Computed values

compound	space group	system	theory	remark	result	expt.
AlBiO3	C2/m, monoclinic	cell parameters taken from ScBiO3	WC	-	hole mass (harmonic mean over directions) 1.800 m_e	-
reidite (zirconium silicate)	-	biaxial ε∥ = -0.75%, (110) plane	HSE06 hybrid DFT	-	lattice constant c 10.41 Å; density 5.237 g/cm³; mean distance to the nearest neighbour 1.727 Å; shortest distance from O to its first shell of neighbours 1.644 Å; longest distance from O to its first shell of neighbours 1.648 Å; strain normal to the (110) plane 0.561 %	ZrSiO4 (scheelite, I41/a): a = 4.734, c = 10.481 Å (quenched from high pressure, X-ray diffraction); unstrained ZrSiO4 (reidite, scheelite type, I41/a): density = 5.16 g/cm³
WCu5	Amm2, orthorhombic	-	EV93	-	calculated band gap 0.0 eV	-
YV2Al4	I4/mmm, tetragonal	-	r2SCAN meta-GGA	-	formation energy -0.4 eV/atom	-
Fe2CoNiB4	Amm2	-	r2SCAN meta-GGA	-	magnetic moment 0.2 μB/atom	-
CdGa4As4Se	R3m, rhombohedral	-	r2SCAN meta-GGA	-	hole mass (harmonic mean over directions) 0.116 m_e	-
ordered Mg0.25Zn0.75Se	P-43m, cubic	-	HSE06 hybrid DFT	-	calculated smallest direct gap 2.600 eV; hole mass (harmonic mean over directions) 0.340 m_e	-
SrInVF6	P312	on the lattice of CaInVF6	DFT (PBEsol)	-	largest spin moment on one atom 1.838 μB	-
K2TaBr6	Fm-3m, cubic	-	PET-MAD-S 1.6 (machine-learned potential)	-	bulk modulus 15 GPa	-
ordered Cd0.5Zn0.5Te	P-4m2, tetragonal	+1% uniaxial strain parallel to [110]	DFT (PBEsol)	-	electron effective mass 0.07 m_e	-
Pt2CuSi	Fmmm, orthorhombic	-	DFT (PBEsol)	-	volume 13 Å³/atom	-
Sc2Au4Cd3	P-3m1, trigonal	-	PET-MAD-S 1.6 (machine-learned potential)	without LO-TO splitting	highest zone-center phonon 185 cm-1	-